Computed values

crystal, space group, case, method, computed band gap Eg [eV]
Ti₂NbZn₃, P4/mmm, -, HISS+SOC, 0.00
LaZrNi2Ge2, P-3m1, "(11-20) surface, 4.2 Å film", r2SCAN, 0.00